Computed values

Q: What does r²SCAN give for vacancy-assisted Sb migration in Ir-Al compound IrAl (space group Pm-3m, cubic) (on Al's site, paired with a vacancy of Al) (remark: not checked against measurements; the ideal crystal is unstable in this method; an upper bound; activation energies built on it missed their lab check)?
A: The migration barrier in all three dimensions is 2.22 eV and the highest transition-state energy among the impurity hops, referenced to the ground-state impurity–vacancy complex is 1.93 eV.